Within DFT (r2SCAN), rhombohedral Tl2Ca2Te3 (space group R-3m) is found to have a magnetization M of 0.00 μ_B/atom.
orthorhombic RaHfSe3 (space group Pnma) was studied in r²SCAN+rVV10, where its magnetization M equals 0.00 μ_B/atom.
tetragonal Ba3B14 (space group P4/mmm) was studied in r²SCAN+rVV10, where its magnetization M equals 0.00 μ_B/atom.
Within hybrid DFT (HSE06), tetragonal V5O8(PO4)3 (space group P-4) is found to have a magnetization M of 0.00 μ_B/atom.
Within DFT (r2SCAN), monoclinic Cs2NaYI6 (space group P21/c) is found to have a magnetization M of 0.00 μ_B/atom.
orthorhombic SmHfTaO6 (space group P212121) was studied in hybrid DFT (HSE06) (remark: 4f moments left out), where its magnetization M equals 0.00 μ_B/atom.
Within DFT (r2SCAN), orthorhombic BaCu2O(AsO4) (space group P212121) (remark: the magnetic order is undecided) is found to have a magnetization M of 0.11 μ_B/atom.
tetragonal ScClF2 (space group P4/mmm) was studied in HSE06+D3, where its magnetization M equals 0.00 μ_B/atom.
Within DFT (r2SCAN), GeNb6O16 (space group Cc) is found to have a magnetization M of 0.00 μ_B/atom.
trigonal Ac3O4 (space group P-31m) was studied in DFT (r2SCAN), where its magnetization M equals 0.00 μ_B/atom.
Within DFT (r2SCAN), cubic Gd5Rh11 (space group F-43m) (remark: the magnetic order is undecided) is found to have a magnetization M of 2.17 μ_B/atom.
monoclinic NbMoAs2S4 (space group P21/c) was studied in DFT (r2SCAN), where its magnetization M equals 0.00 μ_B/atom.
Within optB86b-vdW, Al7Ge13Si4Te8 (space group P3m1) (remark: the magnetic order is undecided) is found to have a magnetization M of 0.03 μ_B/atom.
Within DFT (r2SCAN), monoclinic Nd4Ti26N39 (space group C2/m) (remark: 4f moments left out) is found to have a magnetization M of 0.00 μ_B/atom.
ZrGe (space group Fm-3m) was studied in DFT (PBEsol), where its magnetization M equals 0.00 μ_B/atom.
Within DFT (r2SCAN), tetragonal FeCo2Ga4 (space group I4/mmm) is found to have a magnetization M of 0.03 μ_B/atom.
Within r²SCAN+rVV10, hexagonal CsTaW3Se2S6 (space group P63/mmc) is found to have a magnetization M of 0.00 μ_B/atom.
Lu2Mg3O6 (space group Fddd) was studied in DFT (r2SCAN), where its magnetization M equals 0.00 μ_B/atom.
Within DFT (r2SCAN), cubic Sc6Pd6CuAl16 (space group Fm-3m) is found to have a magnetization M of 0.00 μ_B/atom.
Within DFT (r2SCAN), Zr12PdC8Sb8 (space group R-3m) is found to have a magnetization M of 0.00 μ_B/atom.
Within DFT (r2SCAN), β-Mo2N is found to have a magnetization M of 0.00 μ_B/atom.
orthorhombic Li2CdSiSe4 (space group Pnma) was studied in DFT (r2SCAN), where its magnetization M equals 0.00 μ_B/atom.
Within r²SCAN+rVV10, triclinic Sr6O5 (space group P-1) is found to have a magnetization M of 0.00 μ_B/atom.
monoclinic Ca5MgCd4O10 (space group C2/m) was studied in r²SCAN+rVV10, where its magnetization M equals 0.00 μ_B/atom.